First-principles data

bilayer ZrNBr / r2SCAN+rVV10 / interlayer separation energy: 0.259 J/m2 / shear stiffness per unit area: 10.0 GPa/nm / gap between the layers' outermost nuclei: 3.24 Å